HSE06 ΔSCF on r²SCAN+rVV10 geometries run on hydroxylated α-Al2O3(0001) surface with 15.3 bridging OH groups per nm², Al atom (in C4H10AlO4; bonded to 2 O, and to 3 O of the surface) of the adsorbed product of the step O-AlMe(OiPr)* + O3 → O-Al(OiPr)(OOOMe)* (earlier: AlMe2(OiPr) monomer binds at O-H and loses Me as CH4), coverage 0.73 per nm² (remark: its lab check passed, but had no case like this; its calibration, in a metal, may not carry over; the product may have lower forms) finished: Al 2p3/2 binding energy (referenced to the vacuum level of the adsorbate-free surface, calibrated to one measured line) = 77.80 eV